Within r2SCAN with HSE06 band edges, a Vac$_\text{S}$ center in orthorhombic CoSbS (Pbca) (at the defect's most favorable μ limit) (remark: further charges may be stable) is found to have an energy of formation for net charge 0 with the electron chemical potential at the VBM of 2.50 eV, an energy of formation for net charge -1 with the electron chemical potential at the VBM of 3.10 eV and an energy of formation for net charge -3 with the electron chemical potential at the VBM of 5.39 eV.
Within r2SCAN with HSE06 band edges, P on Si's site in Ca3Al3NbSi2O14 (P321) (in the growth that favours it most) is found to have an energy of formation for net charge +1 with the electron chemical potential at the VBM of -3.45 eV, an energy of formation for net charge 0 with the electron chemical potential at the VBM of 0.93 eV and an energy of formation for net charge -1 with the electron chemical potential at the VBM of 6.45 eV.
Within r2SCAN+rVV10 with HSE06 band edges, a Vac$_\text{Ba}$ center in tetragonal BaPdTe (I4$_{1}$md) (at the defect's most favorable μ limit) (remark: further charges may be stable) is found to have an energy of formation for net charge -2 with the electron chemical potential at the VBM of 2.16 eV.
Within r2SCAN+rVV10 with HSE06 band edges, a F$_\text{O}$ center in monoclinic WO(P$_{2}$O$_{7}$) (C2/m) (4i site at (0.01, 0, 0.76), under the growth conditions most favorable for the defect) (remark: further charges may be stable; Its formation energy is below zero at every Fermi level, so either the crystal takes up this defect in bulk, or a competing phase that would limit it isn't listed) is found to have an energy of formation for net charge +1 with the electron chemical potential at the VBM of -2.63 eV and an energy of formation for net charge 0 with the electron chemical potential at the VBM of -0.12 eV.